Compound	Space group	Functional	Result	observed
TmMn6Si6	P6/mmm	r2SCAN	density 6.42 g/cm³; energy above competing phases 28 meV/atom; states at Fermi level 0.21 per eV per atom	-
Ag2HgSnTe4	I-42m	r2SCAN+rVV10	density 6.50 g/cm³; energy above competing phases 18 meV/atom; cohesive energy 2.69 eV/atom	-
Fe2SiS4	Pnma	r2SCAN	density 3.49 g/cm³; energy above competing phases 37 meV/atom; cohesive energy 4.29 eV/atom	-
K2SrMgSb2	Pmc2_1	r2SCAN+rVV10	density 3.60 g/cm³; energy above competing phases 2 meV/atom; cohesive energy 2.73 eV/atom	-
hemimorphite (Zn4Si2O7(OH)2·H2O)	-	r2SCAN	density 3.48 g/cm³; energy above competing phases 14 meV/atom; cohesive energy 4.51 eV/atom	density = 3.45 g/cm³ (hemimorphite, mineral specific gravity)
Ni3Zn4	P6_3/m	r2SCAN	density 8.69 g/cm³; energy above competing phases 67 meV/atom; cohesive energy 3.01 eV/atom; states at Fermi level 0.48 per eV per atom	-
Ca2Al2O5	Ima2	r2SCAN	density 3.50 g/cm³; energy above competing phases -1 meV/atom; cohesive energy 6.15 eV/atom	density = 3.481 g/cm³ (X-ray density)
LaAlGe2	P-3m1	r2SCAN	density 5.60 g/cm³; energy above competing phases 5 meV/atom; cohesive energy 4.45 eV/atom; states at Fermi level 0.38 per eV per atom	-
Na2AlRhO4	C2/m	r2SCAN	density 4.94 g/cm³; energy above competing phases 16 meV/atom; cohesive energy 4.88 eV/atom	-
VRh	Cmmm	r2SCAN	density 9.46 g/cm³; energy above competing phases -43 meV/atom; states at Fermi level 0.47 per eV per atom	-
Mg2Mn3O8	C2/m	r2SCAN+U	density 4.31 g/cm³; energy above competing phases 6 meV/atom	-
ZrGe2O6	P4_2/mnm	r2SCAN+rVV10	density 5.89 g/cm³; energy above competing phases 130 meV/atom; cohesive energy 5.89 eV/atom	-
CuMgInTe3	Cm	r2SCAN+rVV10	density 5.22 g/cm³; energy above competing phases 27 meV/atom; cohesive energy 3.22 eV/atom	-
Bi3FeO7	C222_1	r2SCAN	density 8.79 g/cm³; energy above competing phases 60 meV/atom; cohesive energy 4.08 eV/atom	-
CuMg2InSe4	I-42m	r2SCAN	density 4.43 g/cm³; energy above competing phases 20 meV/atom; cohesive energy 3.47 eV/atom	-
LaIrIn4	Cmcm	r2SCAN+rVV10	density 9.30 g/cm³; energy above competing phases -8 meV/atom; cohesive energy 4.31 eV/atom; states at Fermi level 0.33 per eV per atom	-
Sr3Mg2O5	Immm	r2SCAN	density 4.45 g/cm³; energy above competing phases 245 meV/atom; cohesive energy 5.03 eV/atom	-
Ca2Zn5Ge	P21/m	r2SCAN	density 5.34 g/cm³; energy above competing phases 62 meV/atom; cohesive energy 2.27 eV/atom; states at Fermi level 0.28 per eV per atom	-
Ga2TeSe2	I4_1md	r2SCAN+rVV10	density 4.99 g/cm³; energy above competing phases -10 meV/atom; cohesive energy 3.39 eV/atom	-
LiRhPb4	I4/mcm	r2SCAN+rVV10	density 11.11 g/cm³; energy above competing phases -13 meV/atom; cohesive energy 3.50 eV/atom; states at Fermi level 0.33 per eV per atom	-
IrMoO6	P2_1/c	r2SCAN	density 6.27 g/cm³; energy above competing phases 123 meV/atom; cohesive energy 5.00 eV/atom; states at Fermi level 0.15 per eV per atom	-
PbBi2O6	P4_2/mnm	HSE06	density 9.02 g/cm³; energy above competing phases 112 meV/atom	-
CoIn3	P42/mnm	revTPSS	density 8.44 g/cm³; states at Fermi level 0.23 per eV per atom	-
Gd2Co2Zn	Immm	r2SCAN	density 8.82 g/cm³; energy above competing phases 57 meV/atom; cohesive energy 3.93 eV/atom; states at Fermi level 0.75 per eV per atom	-